Calculated properties

crystal; symmetry; system; theory; remark; result; experiment
Mg2C3; Pnnm; -; optB88-vdW; -; ΔHf 0.0 eV atom⁻¹; formation enthalpy = 79.5 kJ/mol (298 K)
GaBAs₂; P-4m2, tetragonal; under 6 GPa; AM05; -; volume 17 Å³ per atom; -
Al₆ScY; P-6m2, hexagonal; -; PET-OMat-S (machine-learned potential); without LO-TO splitting; highest Γ-point phonon frequency 311 1/cm; -
AgCuZrMg; F-43m, cubic; -; TM; -; ΔHf -0.1 eV atom⁻¹; -
Al₃Sr₂Ge; R-3m, rhombohedral; constrained to the Sr₂Al₃Sn lattice; PBEsol+D3(BJ)+SOC; -; average DOS within approximately ±0.2 eV of the Fermi level 0.464 states/eV per atom; -
Mg₂Sr₂SiGe; P4mm, tetragonal; -0.75% axial strain in the [110] direction; DFT-HSE06; without LO-TO splitting; highest Γ-point phonon frequency 301 1/cm; -
Co₂SrGe₂; I4/mmm, tetragonal; -; PBEsol+SOC; -; theoretical Eg 0.0 eV; -
IrHf₂Mg; Fm-3m, cubic; -; DFT-PBEsol; -; volume 18 Å³ per atom; -
ZnCo₂Ba₂; R-3m, rhombohedral; -; r²SCAN+rVV10; -; volume 28 Å³ per atom; -
aluminum monotelluride (AlTe); C2/m, monoclinic; -; rVV10; -; volume 32 Å³ per atom; -
CuNiSb₂; P-3m1, trigonal; -; HSEsol; -; "average DOS within approximately ±0.2 eV of the Fermi level 0.269 states/eV per atom; average electron speed at the Fermi level 9.642 10⁵ m/s"; -
GaAl₃Rb₄Si₂Ge₂; Imm2, orthorhombic; -; DFT-r2SCAN; -; mean Al–neighbor distance (3 nearest neighbors) 2.460 Å; -
Ir₂TaMg; P4/mmm, tetragonal; -; DFT-r2SCAN; -; "average DOS within approximately ±0.2 eV of the Fermi level 0.514 states/eV per atom; average electron speed at the Fermi level 6.140 10⁵ m/s; orientationally averaged unscreened plasma frequency 6.430 eV; ab-plane unscreened plasma frequency 5.658 eV; intraband plasma energy for polarisation parallel to the c axis 7.747 eV; ρ × λ (directional average) 8.886 10⁻¹⁶ Ω m²"; -
Ga₂ZnAu₃; P4/mmm, tetragonal; -; N12; doubtful: it relaxed to a cell whose proportions differ from the given one's by over 8%; average DOS within approximately ±0.2 eV of the Fermi level 0.277 states/eV per atom; -
SrCa2Te3; P-3m1; -; DFT-r2SCAN; -; volume 34 Å³ per atom; -
Pb₅Se₃Te₂; Immm, orthorhombic; under 4 GPa; r²SCAN+rVV10; -; theoretical lowest direct bandgap 0.352 eV; -
GaZr₂C MAX phase; -; -; DFT-PBEsol; -; K0 137 GPa; -
AlGaHgTe₃Se; P1, triclinic; -; DFT-PBEsol; -; volume 30 Å³ per atom; -
NaKCs₂OI₂; Immm, orthorhombic; -; DD-RSH-CAM; -; theoretical Eg 4.6 eV; -
CaNiRuSi2; I-4m2; -; DFT-PBEsol; -; "stiffness matrix element C33 196.0 GPa; stiffness matrix element C44 81.53 GPa; νH 0.242; polycrystalline longitudinal elastic wave velocity vl 6.553 km/s; vt (polycrystal) 3.824 km/s; elastic Debye temperature θD 505.1 K"; -
Al₃CuCa₂; R-3m, rhombohedral; -; DFT-PBEsol; without LO-TO splitting; highest Γ-point phonon frequency 349 1/cm; -
Ni₄Mn; I4/m, tetragonal; -; DFT-HSE06; doubtful: it relaxed to a cell whose proportions differ from the given one's by over 8%; theoretical Eg 0.0 eV; -
TaWCo4; Cmmm; on the lattice of TaWMo4; HSE12s; -; magnetic moment per atom 1.2 μB per atom; -
SnSi₅As₈; Pm, monoclinic; -; DFT-r2SCAN; doubtful: the result may have an error that comes from the set-up or the analysis; mean radius of the first coordination shell around the arsenic site 2.377 Å; -
Ta₃HfCN₃; P3m1, trigonal; -; SevenNet-l3i5 (machine-learned potential); -; volume 11 Å³ per atom; -
Mo₄W₃Ta; Pmmm, orthorhombic; +0.75% biaxial strain parallel to (100); DFT-HSE06; -; "average DOS within approximately ±0.2 eV of the Fermi level 0.413 states/eV per atom; average in-plane stress (σxx + σyy)/2 (tensile > 0) 4.373 GPa"; -
InAgTiMg; P4mm, tetragonal; -; DFT-PBEsol; -; "stiffness matrix element C13 70.44 GPa; stiffness matrix element C33 98.36 GPa; stiffness matrix element C44 55.05 GPa; orientationally averaged unscreened plasma frequency 3.920 eV; ab-plane unscreened plasma frequency 3.860 eV; intraband plasma energy for polarisation parallel to the c axis 4.036 eV"; -
NiPtCo₂; I4/mmm, tetragonal; -2% biaxial strain parallel to (100); PET-OMat-S (machine-learned potential); without LO-TO splitting; highest Γ-point phonon frequency 255 1/cm; -
Zn₄BeSe₂Te₃; Cm, monoclinic; -; DFT-r2SCAN; without LO-TO splitting; highest Γ-point phonon frequency 470 1/cm; -
V₂CSn MAX phase; P6₃/mmc, hexagonal; -; SevenNet-l3i5 (machine-learned potential); -; ΔHf -0.4 eV atom⁻¹; -
potassium metaphosphate (KPO₃); R3m, rhombohedral; -; SevenNet-0 (machine-learned potential); -; min. optical phonon freq. at Γ (imag. as negative) -58.23 1/cm; -
silica (SiO₂); C2, monoclinic; -; r²SCAN+rVV10; -; theoretical Eg 6.1 eV; SiO2 (amorphous, fused silica): band gap = 9.0 eV (298 K)